First-principles data

crystal & space group & case & functional & formation energy [eV atom⁻¹] \\
\hline
FeSbTe & P2$_{1}$/c & - & r2SCAN+rVV10 & 0.0 \\
Sb$_{3}$AsTe$_{3}$ & R$\bar{3}$m & - & r2SCAN+D4 & -0.1 \\
magnetoplumbite-type SrCo$_{12}$O$_{19}$ & - & - & r2SCAN meta-GGA & -1.5 \\
Li$_{6}$Cu$_{7}$ & R$\bar{3}$m & - & r2SCAN meta-GGA & 0.0 \\
DyNi2Si2 & I4/mmm & - & r2SCAN meta-GGA & -0.9 \\
InWO$_{4}$ & Cmmm & - & r2SCAN meta-GGA & -2.0 \\
La$_{15}$Cu$_{16}$AlO$_{48}$ & R3 & - & r2SCAN+U & -2.2 \\
1T-TaTe$_{2}$ & P$\bar{3}$m1 & spin-paired calculation & r2SCAN+rVV10 & -0.4 \\